Rb3HBrCl in P21/m was studied in r2SCAN+rVV10, where its mean net atomic charge of Rb from Bader analysis equals 0.82 e, its mean net atomic charge of H from Bader analysis equals -0.77 e, its mean net atomic charge of Br from Bader analysis equals -0.84 e and its mean net atomic charge of Cl from Bader analysis equals -0.86 e.
Within r2SCAN+rVV10, Cs2ReI2Br4 in I4/mmm is found to have a mean net atomic charge of Cs from Bader analysis of 0.84 e, a mean net atomic charge of Re from Bader analysis of 1.33 e, a mean net atomic charge of I from Bader analysis of -0.42 e and a mean net atomic charge of Br from Bader analysis of -0.54 e.
Within DFT-r2SCAN, Ga$_{6}$CuNi in Cmmm is found to have a mean net atomic charge of Ni from Bader analysis of -0.48 e, a mean net atomic charge of Cu from Bader analysis of -0.30 e and a mean net atomic charge of Ga from Bader analysis of 0.13 e.
Ru$_{4}$Hf$_{3}$Sb in R$\bar{3}$m was studied in DFT-r2SCAN, where its mean net atomic charge of Hf from Bader analysis equals 1.62 e, its mean net atomic charge of Ru from Bader analysis equals -1.21 e and its mean net atomic charge of Sb from Bader analysis equals -0.02 e.
MnH2S2 in No. 12 was studied in r2SCAN+rVV10, where its mean net atomic charge of Mn from Bader analysis equals 1.34 e, its mean net atomic charge of H from Bader analysis equals 0.00 e and its mean net atomic charge of S from Bader analysis equals -0.67 e.
AlRu$_{2}$ in Cmcm was studied in DFT-r2SCAN, where its mean net atomic charge of Ru from Bader analysis equals -1.03 e and its mean net atomic charge of Al from Bader analysis equals 2.06 e.
AlZn$_{2}$Mg in P4/mmm was studied in DFT-r2SCAN, where its mean net atomic charge of Mg from Bader analysis equals 1.58 e, its mean net atomic charge of Zn from Bader analysis equals -0.78 e and its mean net atomic charge of Al from Bader analysis equals -0.01 e.
Within DFT-r2SCAN, Ru$_{4}$MnHf$_{3}$ in P4/mmm is found to have a mean net atomic charge of Hf from Bader analysis of 1.57 e, a mean net atomic charge of Mn from Bader analysis of 0.66 e and a mean net atomic charge of Ru from Bader analysis of -1.35 e.
ZnCoCm$_{2}$O$_{6}$ in R$\bar{3}$ was studied in r2SCAN+U, where its mean net atomic charge of Zn from Bader analysis equals 1.40 e, its mean net atomic charge of Co from Bader analysis equals 1.66 e, its mean net atomic charge of curium from Bader analysis equals 2.13 e and its mean net atomic charge of O from Bader analysis equals -1.22 e.
PbCdI4 in No. 12 was studied in r2SCAN+rVV10, where its mean net atomic charge of Pb from Bader analysis equals 0.99 e, its mean net atomic charge of Cd from Bader analysis equals 0.91 e and its mean net atomic charge of I from Bader analysis equals -0.47 e.
Within DFT-r2SCAN, ScTaPd6 in P4/mmm is found to have a mean net atomic charge of Sc from Bader analysis of 1.67 e, a mean net atomic charge of Ta from Bader analysis of 1.60 e and a mean net atomic charge of Pd from Bader analysis of -0.54 e.
Within DFT-r2SCAN, InClF2 in No. 136 is found to have a mean net atomic charge of In from Bader analysis of 2.08 e, a mean net atomic charge of Cl from Bader analysis of -0.56 e and a mean net atomic charge of F from Bader analysis of -0.76 e.